{"compound": "Li3PO4", "space_group": "Pnma", "method": "HSE06+D3(BJ)", "calculated Eg (direct) [eV]": 7.894, "measured": "band gap = 8.0 eV (γ, single crystal)"}
{"compound": "Mg3Co4Ga", "space_group": "No. 123", "method": "optB88-vdW+SOC", "net spin moment [μB per atom]": 0.14}
{"compound": "Fe3Mn2Ni5", "space_group": "No. 156", "method": "r²SCAN", "net spin moment [μB per atom]": 1.77}
{"compound": "Ga2BP2As", "space_group": "No. 119", "method": "PET-OMat-S (machine-learned potential)", "elastic stiffness c44 [GPa]": 62.46, "VRH Poisson's ratio": 0.248, "HV (empirical estimate) [GPa]": 8.215, "isotropic aggregate VP [km/s]": 6.111, "transverse wave speed cT in a polycrystalline solid [km/s]": 3.539, "θD^el [K]": 443.8}
{"compound": "Cd3Ni4Si", "space_group": "No. 123", "system": "at 9 gigapascals", "method": "r²SCAN", "a [angstrom]": 2.796, "c-axis lattice parameter [angstrom]": 13.35, "ρ [g/cm^3]": 9.554, "mean nearest-neighbour (NN) spacing [angstrom]": 2.531, "average Cd-site bond length (12 nearest neighbors) [angstrom]": 2.718}
{"compound": "CaMgMo2N6", "space_group": "No. 1", "system": "-2% (010) biaxial strain", "method": "SCAN", "me* [m_0]": 0.83}
{"compound": "Ni3Sn4", "space_group": "C2/m", "system": "-1.2% uniaxial strain along [100]", "method": "HSE", "remark": "doubtful: the average over energy may be far from the value at the Fermi level itself, and can even change the other way", "DOS within ~0.2 eV of EF [states/eV per atom]": 0.313}
{"compound": "YZn2Al", "space_group": "Cmcm", "method": "DFT-LDA", "DOS within ~0.2 eV of EF [states/eV per atom]": 0.324}
{"compound": "RbIBr2", "space_group": "R-3m", "method": "HSE", "remark": "doubtful", "directional harmonic mean hole mass ⟨1/mh*⟩⁻¹ [m_0]": 2.112}
{"compound": "Sr4Hf3O10", "space_group": "I4/mmm", "method": "mBJ", "directional harmonic mean hole mass ⟨1/mh*⟩⁻¹ [m_0]": 1.637}
{"compound": "CO2", "space_group": "P42/mnm", "system": "at 2 GPa", "method": "r2SCAN+D3(BJ)", "minimum optical phonon frequency ω_min at the Γ point (imaginary modes negative) [cm-1]": 129.0}
{"compound": "copper zinc tin sulfide", "space_group": "No. 40", "system": "+2.4% [100] uniaxial strain", "method": "GGA-PBEsol", "reflectivity R(λ = 589 nm) [%]": 25.11, "optical constant n at 589 nm": 2.783, "k (589 nm)": 0.745, "optical constant n at 193 nm": 2.135, "k (193 nm)": 2.108, "measured": "unstrained Cu2ZnSnS4 (I-4): refractive index = 1.912 (at 193.7 nm, 300 K, spectroscopic ellipsometry)"}
{"compound": "TiTaRe3", "space_group": "No. 42", "method": "r²SCAN", "cell volume per atom [Å³ per atom]": 15.5}
{"compound": "BeZnSe2", "space_group": "No. 8", "method": "PET-OMat-S (machine-learned potential)", "cell volume per atom [Å³ per atom]": 20.3}
{"compound": "Cd4SSe2Te", "space_group": "No. 121", "method": "GGA-PBEsol", "remark": "without LO-TO splitting", "highest-frequency Γ mode without LO–TO splitting [cm-1]": 266}
{"compound": "PtAuF4", "space_group": "No. 12", "method": "rMS-RPBEl", "calculated Eg [eV]": 0.00}
{"compound": "HfCrIr6", "space_group": "No. 123", "method": "r²SCAN", "remark": "doubtful", "ΔHf [eV per atom]": -0.50}
{"compound": "VRu2Ga", "space_group": "No. 221", "method": "PET-MAD-S 1.6 (machine-learned potential)", "VRH shear modulus G [GPa]": 102.4, "modulus of elasticity (Hill average) [GPa]": 263.8, "maximum zone-centre phonon frequency ω_max of the modelled cell [cm-1]": 345.5, "total-energy difference E − E(ordered Fm-3m) [meV/atom]": 57.84, "VRH Poisson's ratio": 0.288, "isotropic aggregate VP [km/s]": 5.875}
{"compound": "AuIn3As2Se2", "space_group": "No. 115", "method": "HSE", "remark": "doubtful: the k-mesh, or the interpolation on it, may be too coarse", "calculated Eg [eV]": 0.18}
{"compound": "MgCdHg4S6", "space_group": "Cm", "system": "+1.6% uniaxial strain along [100], other dimensions held", "method": "HSE", "calculated Eg (direct) [eV]": 1.334, "ΔE vs. the undeformed cell [meV/atom]": 1.619, "uniaxial normal stress (compression negative) [GPa]": 1.334}
{"compound": "SmAuO2", "space_group": "R-3m", "method": "PBEsol+SOC", "DOS within ~0.2 eV of EF [states/eV per atom]": 1.276, "maximum local spin moment [μ_B]": 4.999, "max. abs. orbital moment on a single atom [μ_B]": 1.737}
{"compound": "RaMgBiH", "space_group": "No. 156", "method": "r²SCAN", "directional harmonic mean hole mass ⟨1/mh*⟩⁻¹ [m_0]": 0.347, "VRH shear modulus G [GPa]": 22.63, "modulus of elasticity (Hill average) [GPa]": 55.15, "elastic stiffness c11 [GPa]": 75.66, "elastic stiffness c12 [GPa]": 23.96}
{"compound": "SrPb2Te3", "space_group": "No. 164", "method": "GGA-PBEsol", "ΔHf [eV per atom]": -0.81}
{"compound": "Hf3NbO8", "space_group": "No. 65", "method": "r²SCAN", "longest Nb–X distance (X = first-shell neighbor) [angstrom]": 2.172}
{"compound": "C10H3Br2Cl2IN2", "space_group": "No. 1", "system": "at 2 gigapascals", "method": "r2SCAN+D3(BJ)", "longest N–X distance (X = first-shell neighbor) [angstrom]": 1.335, "(V − V0)/V0 [%]": -12.60}
{"compound": "VCu2", "space_group": "No. 71", "method": "PET-OMat-S (machine-learned potential)", "cell volume per atom [Å³ per atom]": 12.2}
{"compound": "NbPt3S8", "space_group": "No. 164", "system": "(0001) plane strained biaxially by +3.6%, remaining dimensions unchanged", "method": "v2-sregTM", "DOS within ~0.4 eV of EF [states/eV per atom]": 0.228}
{"compound": "Ta2Fe3Co", "space_group": "R-3m", "system": "spins parallel", "method": "GGA-PBEsol", "remark": "doubtful", "spin polarization around the Fermi energy [%]": 6.18}
{"compound": "HfCuSn", "space_group": "No. 189", "method": "OFR2", "remark": "doubtful: the k-mesh, or the interpolation on it, may be too coarse", "DOS within ~0.2 eV of EF [states/eV per atom]": 0.455}
{"compound": "Pb2AgCuS2F2", "space_group": "P-4m2", "method": "SevenNet-0 (machine-learned potential)", "ΔHf [eV per atom]": -0.98}
{"compound": "Ti2FeCo", "space_group": "No. 123", "method": "DFT-LDA", "DOS within ~0.2 eV of EF [states/eV per atom]": 0.995, "average Fermi velocity [10⁵ m/s]": 2.635, "maximum local spin moment [μ_B]": 0.000}
{"compound": "Ca2AlGaN2", "space_group": "No. 99", "method": "SevenNet-0 (machine-learned potential)", "VRH shear modulus G [GPa]": 32.82, "modulus of elasticity (Hill average) [GPa]": 85.03, "elastic stiffness c11 [GPa]": 109.1, "elastic stiffness c12 [GPa]": 50.99, "elastic stiffness c13 [GPa]": 44.80, "elastic stiffness c33 [GPa]": 124.8}